Calculated properties

| formula | space group | method | final-state energy EFS for CH4 dissociation (adjacent fragments, RPBE) [eV] |
|---|---|---|---|
| tetragonal InCu2La2 (201) surface | P4/mbm, #127 | RPBE | 0.62 |